Computed values

crystal & space group & method & ΔE_mix vs. Im-3m Nb and Im-3m Au [meV per atom] & isotropic Poisson ratio (VRH) & longitudinal sound velocity v_l (polycrystalline) [km s⁻¹] & isotropic aggregate V_S [km s⁻¹] & elastic-constant Debye temperature T_D [K] \\
\hline
Nb7Au & Im-3m, No. 229 & DFT (LDA) & -71.45 & 0.336 & 5.404 & 2.686 & 349.8 \\